{"formula": "B2 RhGa", "sg": "Pm-3m", "xc": "PBEsol+DMFT", "largest lasting moment of a d shell in the paramagnet [μB]": 0.048, "largest instantaneous moment of a d shell [μB]": 1.171, "mass enhancement of the quasiparticles": 1.089}
{"formula": "ZrPd2Ga", "sg": "Fm-3m, no. 225", "xc": "PBEsol+DMFT", "largest lasting moment of a d shell in the paramagnet [μB]": 0.025, "largest instantaneous moment of a d shell [μB]": 0.786, "mass enhancement of the quasiparticles": 1.018}
{"formula": "La2PdSi", "sg": "Amm2, no. 38", "xc": "PBEsol+DMFT", "largest lasting moment of a d shell in the paramagnet [μB]": 0.018, "largest instantaneous moment of a d shell [μB]": 0.761, "mass enhancement of the quasiparticles": 1.003}
{"formula": "NiAu2In", "sg": "P4/mmm, no. 123", "xc": "PBEsol+DMFT", "largest lasting moment of a d shell in the paramagnet [μB]": 0.347, "largest instantaneous moment of a d shell [μB]": 1.001, "mass enhancement of the quasiparticles": 1.962}
{"formula": "L12 CrPd3", "case": "sheared by +4.5% between the [110] and [001] axes", "xc": "PBEsol+DMFT", "remark": "not the ground state", "largest lasting moment of a d shell in the paramagnet [μB]": 4.286, "largest instantaneous moment of a d shell [μB]": 4.382}
{"formula": "TiV2Co6Sn3", "sg": "Immm, no. 71", "case": "P = 8 GPa", "xc": "PBEsol+DMFT", "largest lasting moment of a d shell in the paramagnet [μB]": 0.647, "largest instantaneous moment of a d shell [μB]": 1.944, "mass enhancement of the quasiparticles": 1.997}
{"formula": "CdI2-type nickel dioxide", "case": "sheared by +3.6% between the [1-100] and [0001] axes", "xc": "PBEsol+DMFT", "largest lasting moment of a d shell in the paramagnet [μB]": 0.000, "largest instantaneous moment of a d shell [μB]": 1.191}
{"formula": "FeCu2Ga4", "sg": "I4/mmm, no. 139", "xc": "PBEsol+DMFT", "largest lasting moment of a d shell in the paramagnet [μB]": 0.547, "largest instantaneous moment of a d shell [μB]": 1.742, "mass enhancement of the quasiparticles": 1.460}